{"formula": "CaC2-type BaO2", "case": "[100] axis strained by +2%, remaining dimensions unchanged", "xc": "WC", "computed band-gap energy [eV]": 2.0}
{"formula": "tetragonal Ga3AsSb2", "sg": "I-4m2, No. 119", "case": "+1.5% (001) biaxial strain", "xc": "MACE-MPA-0 (machine-learned potential)", "strain energy per atom [meV per atom]": 2.543, "average in-plane normal stress (+ tensile, − compressive) [GPa]": 0.964}
{"formula": "hexagonal GeSb4Te7", "sg": "P-3m1", "xc": "r2SCAN meta-GGA", "remark": "doubtful: it includes the strain energy of another functional's geometry", "formation energy from the elements [eV per atom]": -0.1, "expt.": "formation enthalpy = -135.32 kJ/mol (layered tetradymite-like, 298 K, silver-saturated, extrapolated from 455-505 K, EMF of galvanic cells)"}
{"formula": "monoclinic MgCd2Zn2O5", "sg": "C2/m, No. 12", "xc": "DFT (PBE)", "average nearest-neighbor distance at the 6-coordinate O site [Å]": 2.265}
{"formula": "hexagonal MnFeSb", "sg": "P-62m, No. 189", "case": "cell parameters taken from MnFeAs", "xc": "DFT-LDA", "D(E) averaged from about 0.2 eV below to about 0.2 eV above EF [states/eV per atom]": 0.638, "spin polarization near EF [%]": -74.64, "max. atomic spin moment ms [μB]": 2.875}
{"formula": "monoclinic Zn2SiGeN4", "sg": "Pc, No. 7", "xc": "DFT-LDA", "electron effective mass [m0]": 0.27}
{"formula": "tetragonal AgBiO2", "sg": "P4mm, No. 99", "case": "at 3 gigapascals", "xc": "HSE06 hybrid DFT", "computed band-gap energy [eV]": 0.7}
{"formula": "tetragonal MgZn4O5", "sg": "I-4m2, No. 119", "case": "-1.5% (100) biaxial strain", "xc": "DFT (PBE)", "harmonic mean of the directional hole effective masses [m0]": 0.628, "strain energy per atom [meV per atom]": 3.814, "average in-plane normal stress (+ tensile, − compressive) [GPa]": -3.097}